Simulation summary

When monoclinic Sr4CuRh2O9 (C2, No. 5) is calculated with r2SCAN+U, the formation energy is -2.14 eV/atom.
When monoclinic Li2MnNpCl8 (P2/m, No. 10) is calculated with r2SCAN+U+rVV10, the formation energy is -1.95 eV/atom.
We ran r2SCAN+rVV10 on Ag5AsSe4 (P1) and found that its formation energy is -0.10 eV/atom.
When LaMgPd2Ge2 (P-3m1) is calculated with r2SCAN, the formation energy is -0.82 eV/atom.
We ran r2SCAN on hexagonal Pt3B (P6322, No. 182) and found that its formation energy is -0.19 eV/atom.
When CsFe2F6 (C2/m) is calculated with r2SCAN+U, the formation energy is -2.76 eV/atom.
When triclinic BaCu2(PO4)2 (P-1, No. 2) is calculated with r2SCAN, the formation energy is -2.17 eV/atom.
When orthorhombic Sc6Ru5Zn (Immm, No. 71) is calculated with r2SCAN, the formation energy is -0.59 eV/atom.
We ran r2SCAN on tetragonal Y6PdZn (I4/mmm, No. 139) and found that its formation energy is -0.27 eV/atom.
When trigonal HgAlTeI (P3m1, No. 156) is calculated with r2SCAN+rVV10, the formation energy is -0.40 eV/atom.
We ran r2SCAN+rVV10 on Rb3TbEr2S6 (C2/m) and found that its formation energy is -2.18 eV/atom.
We ran r2SCAN on AgPdAsO6 (P-31c) and found that its formation energy is -0.63 eV/atom.
We ran r2SCAN on trigonal CaMgPd2Al2 (P-3m1, No. 164) and found that its formation energy is -0.68 eV/atom.
We ran r2SCAN+rVV10 on cubic La6MgTe8 (Fm-3m, No. 225) and found that its formation energy is -1.72 eV/atom.
When triclinic MnFe3V2(PO4)6 (P1, No. 1) is calculated with r2SCAN+U, the formation energy is -2.30 eV/atom.
We ran r2SCAN on BaAgAl2Sn (I4mm) and found that its formation energy is -0.38 eV/atom.
We ran r2SCAN on HfTi2Pd4As4 (Pm) and found that its formation energy is -0.77 eV/atom.
We ran r2SCAN on orthorhombic YbMnGe (Pnma, No. 62) and found that its formation energy is -0.63 eV/atom.
We ran r2SCAN+rVV10 on K3Nb2S11 (C2/c) and found that its formation energy is -0.99 eV/atom.
We ran r2SCAN on Ca4CdF10 (R-3m) and found that its formation energy is -3.89 eV/atom.
We ran r2SCAN on tetragonal Mg3Ag4 (I4/mmm, No. 139) and found that its formation energy is -0.18 eV/atom.
We ran r2SCAN on Zr3Rh7Si4 (C2/m) and found that its formation energy is -1.06 eV/atom.
We ran r2SCAN on orthorhombic Ca2PtSi (Amm2, No. 38) and found that its formation energy is -0.85 eV/atom.
When cubic ZrCoNiSn (F-43m, No. 216) is calculated with r2SCAN, the formation energy is -0.40 eV/atom.
When trigonal K3CeTa2O9 (P-3m1, No. 164) is calculated with r2SCAN, the formation energy is -2.79 eV/atom.
We ran r2SCAN+U on monoclinic AgCuF3 (P21/c, No. 14) and found that its formation energy is -1.61 eV/atom.
When Ba6Ag5Zn (Cmmm) is calculated with r2SCAN, the formation energy is -0.21 eV/atom.
We ran r2SCAN on rhombohedral ScZrSeS (R3m, No. 160) and found that its formation energy is -1.75 eV/atom.
When tetragonal V4Mo4Cr (I4/mmm, No. 139) is calculated with r2SCAN, the formation energy is -0.07 eV/atom.
We ran r2SCAN+rVV10 on Tl6MnNbS8 (P-43m) and found that its formation energy is -0.61 eV/atom.
We ran r2SCAN on monoclinic Tl2CeCu2S4 (C2/m, No. 12) and found that its formation energy is -0.99 eV/atom.
We ran r2SCAN+rVV10 on orthorhombic AuF2 (Cmce, No. 64) and found that its formation energy is -0.97 eV/atom.